DFT results

Task: estimate the HISS result for an O vacancy near the interface of amorphous HfO2 on monolayer WS2 (5.2 Å into the amorphous HfO2 from interface 1, at a site bonded to 4 Hf) (remark: one site in one model; shallow levels aren't counted; includes a wider rearrangement of the stack; a lower structure may be missing).
Answer: stable charge state across the band gap of monolayer WS2 2 e